Li2Al2SeTe3 [C2]
functional: MACE-MPA-0+D3(BJ) (machine-learned potential)
cell volume per atom: 27 Å3/atom

4H(a)-TaSe2, ultrathin sheet, 1L nanosheet
functional: PET-OMat-S (machine-learned potential)
remark: doubtful: it includes the strain energy of another functional's geometry
ΔH_f: -0.8 eV per atom